First-principles data

A C atom (bonded to 3 H and N; one of 8 alike) of intact adsorbed Sn(NMe2)4 on clean GaN(10-10) surface (coverage 1.01 per nm²) was studied in r²SCAN ΔSCF on r²SCAN+rVV10 geometries (remark: not checked against measurements), where its C 1s XPS peak shift in binding energy, referenced to the C site bonded to 3 H and N in the gas-phase TDMASn precursor equals -0.11 eV, its initial-state C 1s binding-energy shift vs. C bound to 3 H and N in gas-phase TDMASn equals 0.93 eV and its core-hole screening contribution to the carbon 1s shift relative to C bonded to 3 H and N in gaseous Sn(NMe2)4 equals -1.04 eV. Interstitial Ge (Ge_i) diffusion in Ti2AlN in No. 194 was studied in PBEsol on r²SCAN geometries (remark: not checked against measurements), where its migration energy in the (001) plane equals 0.17 eV, its Em (3D), upper bound equals 7.01 eV and its solution energy at the highest saddle point, relative to bulk Ge equals 1.88 eV. Within DFT (r2SCAN), O_As at the As core of the perfect 60° dislocation in GaAs in No. 216 (Burgers vector 1/2⟨110⟩, line along ⟨110⟩, glide plane (111), core structure: glide set, with a 5/7 ring and a single period, one defect per 16.0 Å of line) (remark: not checked against measurements; includes the potential of a charged line, which depends on the cell) is found to have a Fermi level above the bulk VBM at which the defect at the core changes between charge states +1 and -1 of 0.59 eV. Within r²SCAN+rVV10, the band of the O-H stretch of hydrogen-bonded OH bonded to Si (the higher in wavenumber of 2 such; one mode per cell) at the reacting site after the step O-H* + SiMe3(NC4H8) → O-SiMe2(NC4H8)* + CH4 on (101)-oriented alpha-cristobalite SiO2 with 4.9 Q3 Si-OH surface sites per nm² (1.6 nm² cell) (remark: the product may have lower forms) is found to have a mean bond distance of the stretching bonds of 0.976 Å, a bond-parallel Cartesian force constant k∥ between the two bonded atoms of 43.9 eV/Å² and a H···O hydrogen-bond length of 2.06 Å. Within DD-PBE0 on HSE06 geometries, substitutional Co on the Mg site in rock-salt MgO (charge +2, spin 1/2, about D3d symmetry, nucleus: Co with 6 O at 1.92 Å, part of the defect and with the most spin) (remark: transition-metal guests' couplings missed their lab check; the orbital term is left out, and may be large) is found to have an isotropic HFC a_iso for cobalt-59 of -84.2 MHz and an anisotropic ⁵⁹Co hyperfine parameter b (A∥ = a + 2b) of 132 MHz. Within r²SCAN ΔSCF on r²SCAN+rVV10 geometries, an O atom (bonded to H and C, and to Hf of the surface; donating an H bond to O) of intact adsorbed hexafluoroacetylacetone (enol) on F/a-HfO2 at 6.7 F atoms nm⁻² (coverage 0.84 per nm²) (remark: its lab check passed, but had no case like this; one small patch, and a learned potential made the glass; the surface is metastable, as it has a lower form; a bond of the surface opens) is found to have a binding energy Eb of the oxygen 1s level with respect to the vacuum level of the surface without adsorbates (calibrated to one measured line) of 539.65 eV, an O 1s chemical shift referenced to the substrate's own O 1s line of 4.02 eV, an initial-state contribution to the substrate-referenced oxygen 1s binding-energy shift of 2.66 eV and a final-state term of ΔEB(O 1s) relative to the substrate peak of 1.36 eV. Within harmonic transition-state theory on RPBE//rev-vdW-DF2, the decomposition of surface-bound Ir(CH2CHCH2)3 to surface-bound Ir(CH2CHCH2)2(CH2CHCH) and hydrogen adatom on Ir(111) is found to have a log10 of the reverse rate constant in s⁻¹ at 300 °C, per site at unit coverages of -6.1 and a log10 γ at 300 °C, γ = reaction probability per gas-surface collision of -13.0. A pair made of substitutional Hf on the Zr site and substitutional Ta on the Zr site in m-ZrO2 (charge 0, spin 1/2, about C1 symmetry, nucleus: O with 3 Zr at 2.17 to 2.25 Å and 1 Ta at 2.23 Å, 2.23 Å from the atom with the most spin) was studied in PBEsol on HSE06 geometries, where its Fermi contact hyperfine coupling a_iso of ¹⁷O equals 2.37 MHz, its electron–nuclear dipolar coupling constant T for ¹⁷O (A∥ = A_iso + 2T) equals -1.36 MHz, its oxygen-17 quadrupole coupling constant (QCC) equals -1.46 MHz and its Voronoi spin population of the atom equals 0.025 electrons. Within DFT (r2SCAN), an In atom (bonded to 5 O and 1 H; to 6 O without the defect; 2.08 Å from the defect) at an O vacancy holding one H (charge +1; as H on metal; the missing O was bonded to 4 In; nearest metals In at 2.1 Å, In at 2.2 Å, In at 2.3 Å, In at 2.8 Å and In at 3.8 Å) in a-InGaZnO (In:Ga:Zn = 4:1:1) (remark: not checked against measurements; a learned potential made the glass; without the cell's charged background, about 0.2 eV higher per unit of positive charge; with the core hole its sign may differ) is found to have an initial-state indium 1s core-electron binding energy minus its mean value in the film without defects of 0.30 eV and a ΔEB(In 1s, initial state) with respect to the same site in the defect-free cell of 0.44 eV. An O atom (neighbours Ga at 1.86 Å (which has 4 O), Ga at 1.88 Å (4 O), Ga at 1.91 Å (4 O); 3.26 Å from the defect) at an O vacancy holding one H (charge +1; as H on metal; the missing O was bonded to 3 Ga; nearest metals Ga at 1.9 Å, Ga at 2.1 Å, Ga at 2.1 Å, Ga at 3.0 Å and Ga at 3.2 Å) in Ga2O3 with an amorphous structure was studied in LAK ΔSCF on r²SCAN geometries (remark: not checked against measurements; a learned potential made the glass; without the cell's charged background, about 0.2 eV higher per unit of positive charge), where its XPS chemical shift ΔEb of the O 1s level relative to its mean in the defect-free film equals 0.36 eV. A Zn atom (neighbours O at 1.99, 2.00 and 2.13 Å; H at 1.65 Å; nearest metal Zn at 2.64 Å; 1.65 Å from the defect) at an O vacancy holding one H (charge -1; as H on metal; the missing O was bonded to 2 Ga and 2 Zn; nearest metals Ga at 1.6 Å, Zn at 1.7 Å, Zn at 2.0 Å, Ga at 2.5 Å and Zn at 3.4 Å) in amorphous InGaZnO4 quenched at 3 K/ps was studied in HSE06 ΔSCF on r²SCAN geometries (remark: not checked against measurements; a learned potential made the glass; it may ionize in a larger cell; metals trap two of the electrons, and in HSE06 such forms are almost never as stable as charge +1; without the cell's charged background, about 0.2 eV higher per unit of positive charge), where its XPS chemical shift ΔEb of the Zn 2p level relative to its mean in the defect-free film equals -0.22 eV. polar orthorhombic (Pca21) Hf0.5Zr0.5O2 with Sc on 12.5% of the cation sites and Mo on 6.25% of the cation sites (stress-free, one quasi-random Hf13Zr13Sc4Mo2O64 cell) was studied in r²SCAN+rVV10, where its crystal density equals 7.629 g/cm³ and its effective polar phonon wavenumber equals 303 cm^-1.